Computed values

HSE06 on r2SCAN geometries gives an In atom (neighbours O at 2.10, 2.17, 2.17, 2.23, 2.26 and 2.32 Å; nearest metal Zn at 3.03 Å; 4.86 Å from the defect) at an O vacancy (charge +1; the missing O was bonded to 2 In and 1 Zn; nearest metals In at 2.1 Å, In at 2.1 Å, Zn at 2.7 Å, Zn at 3.6 Å and Zn at 3.7 Å) in amorphous InGaZnO4 of low density (5.53 g/cm³) (remark: not checked against measurements; a learned potential made the glass; it may ionize in a larger cell; this method's Ga and In couplings were 30 to 70% too small in two measured radicals; the isotropic part lacks core polarization; this form is never the stable one in HSE06) an isotropic hyperfine parameter a for In-115 of 198 MHz, a smallest-magnitude principal value of the ¹¹⁵In hyperfine tensor of 194 MHz, an A_mid(¹¹⁵In) (hyperfine principal value of intermediate magnitude) of 194 MHz and a largest-magnitude principal value of the ¹¹⁵In hyperfine tensor of 207 MHz.